Calculated properties

optB88-vdW gives a two-dimensional (2D) nanosheet of BiSbSeTe₂ in P2/m (layer count 2) a hole effective mass mh* harmonically averaged over directions of 0.306 m_e.
LDA gives antifluorite Na₂Se (remark: doubtful) a hole effective mass mh* harmonically averaged over directions of 0.696 m_e.
r²SCAN gives MgZn₃Cd₂O₆ in Cm a hole effective mass mh* harmonically averaged over directions of 0.655 m_e.
PBE gives Zn₆SeSTe₄ in C222 a hole effective mass mh* harmonically averaged over directions of 0.195 m_e, an arithmetic mean of the Voigt and Reuss shear moduli of 24.03 GPa, a Hill-averaged Young's modulus of 61.86 GPa, a highest Γ-point phonon frequency of the simulation cell of 255.1 1/cm, a formation energy referenced to the I-4m2 phases of Zn₃STe₂ and Zn₃SeTe₂ of -0.273 meV atom⁻¹ and a Poisson's ratio from the Hill-averaged bulk and shear moduli of 0.287.
PBE predicts that Al₄SiO₈ in C2/m has a hole effective mass mh* harmonically averaged over directions of 4.445 m_e.
r²SCAN predicts that NaLi₃PbO₄ in P-1 (remark: doubtful) has a hole effective mass mh* harmonically averaged over directions of 2.165 m_e.
PBEsol gives Cd4S2SeTe in Pm (remark: doubtful: the gap is so narrow that the bands may be inverted) a hole effective mass mh* harmonically averaged over directions of 0.148 m_e.
WC gives Cu3AgO2 in R-3m a hole effective mass mh* harmonically averaged over directions of 0.563 m_e.
PBEsol predicts that CrMoO₆ in Pmc2₁ (remark: doubtful) has a hole effective mass mh* harmonically averaged over directions of 3.295 m_e.
PBE predicts that ordered AlAs₀.₂₅P₀.₇₅ in P-43m has a hole effective mass mh* harmonically averaged over directions of 0.315 m_e, an arithmetic mean of the Voigt and Reuss shear moduli of 45.28 GPa, a Hill-averaged Young's modulus of 114.0 GPa, a highest Γ-point phonon frequency of the simulation cell of 414.5 1/cm, a formation energy referenced to the F-43m phases of AlAs and AlP of 6.184 meV atom⁻¹ and a Poisson's ratio from the Hill-averaged bulk and shear moduli of 0.259.
PBE predicts that a two-dimensional (2D) nanosheet of ordered PtSe₀.₅S₀.₅Te has a hole effective mass mh* harmonically averaged over directions of 1.244 m_e.
PBEsol gives ordered Sn₀.₅Ge₀.₅F₂ in C222₁ a hole effective mass mh* harmonically averaged over directions of 1.742 m_e and a formation energy referenced to the P41212 phases of SnF₂ and GeF₂ of -1.109 meV atom⁻¹.
PBE predicts that HfSnO4 in P21212 (remark: doubtful) has a hole effective mass mh* harmonically averaged over directions of 1.658 m_e.
LDA gives a two-dimensional (2D) nanosheet of BiBr₃ in C2/m (1L) a hole effective mass mh* harmonically averaged over directions of 2.599 m_e.
PBE gives NbMoReS₆ in Cm a hole effective mass mh* harmonically averaged over directions of 0.853 m_e.
PBE+D3(BJ) gives CuI in P4/nmm a hole effective mass mh* harmonically averaged over directions of 0.486 m_e. Experiment gives CuI (F-43m) a hole mass of 1.4 m_e (from emission band temperature shift, exciton-electron collision emission).
r²SCAN gives ordered Cd₀.₅Mg₀.₂₅Zn₀.₂₅Se in Pm a hole effective mass mh* harmonically averaged over directions of 0.390 m_e.
PBE predicts that Li4SrB2O6 in P42/mnm has a hole effective mass mh* harmonically averaged over directions of 2.198 m_e.
mBJ gives Sc6AlIn3N10 in Amm2 a hole effective mass mh* harmonically averaged over directions of 0.607 m_e.
PBEsol gives ordered In₀.₆Al₀.₄P₀.₄As₀.₆ in R3m a hole effective mass mh* harmonically averaged over directions of 0.153 m_e, an arithmetic mean of the Voigt and Reuss shear moduli of 33.11 GPa, a Hill-averaged Young's modulus of 85.14 GPa, a second-order elastic constant C11 of 117.4 GPa and a second-order elastic constant C12 of 44.18 GPa.
revPBE gives SnGeSc₂Te₅ in Cm a hole effective mass mh* harmonically averaged over directions of 0.219 m_e.
rev-vdW-DF2 gives Mg3PbO4 in I4mm a hole effective mass mh* harmonically averaged over directions of 1.797 m_e and a highest Γ-point phonon frequency of the simulation cell of 598.9 1/cm.
PBE predicts that ordered In₀.₅Ga₀.₅As₀.₃₇₅P₀.₆₂₅ in Amm2 has a hole effective mass mh* harmonically averaged over directions of 0.075 m_e and a formation energy referenced to the Amm2 phases of InGaAs₂ and InGaP₂ of 4.687 meV atom⁻¹.
r²SCAN gives ordered GaP₀.₄As₀.₆ in Imm2 a hole effective mass mh* harmonically averaged over directions of 0.181 m_e.
LDA predicts that ScGe2SbSe5 in P3m1 has a hole effective mass mh* harmonically averaged over directions of 0.729 m_e.
LDA+U gives CaPbTi₂O₆ in Pmm2 (remark: doubtful) a hole effective mass mh* harmonically averaged over directions of 1.374 m_e.
rev-vdW-DF2 gives ordered Hf₀.₅Ti₀.₅NCl in Pmm2 (remark: doubtful) a hole effective mass mh* harmonically averaged over directions of 0.429 m_e.
PBE predicts that LaScBiAlO₆ in R3 (remark: doubtful) has a hole effective mass mh* harmonically averaged over directions of 2.721 m_e.
LDA predicts that a two-dimensional (2D) nanosheet of GaSe in C2/m (1L) has a hole effective mass mh* harmonically averaged over directions of 0.867 m_e.
r2SCAN+D3(BJ) predicts that a two-dimensional (2D) nanosheet of ordered In₀.₇₅Ga₀.₂₅Se in Pm (layer count 2) has a hole effective mass mh* harmonically averaged over directions of 2.368 m_e.
PBEsol predicts that ordered Sc₁.₅Al₀.₅BN₃ in Cm (remark: doubtful) has a hole effective mass mh* harmonically averaged over directions of 1.624 m_e.
r2SCAN+rVV10 predicts that ordered PbSn₀.₅Ge₀.₅S₂ in Pm has a hole effective mass mh* harmonically averaged over directions of 0.470 m_e.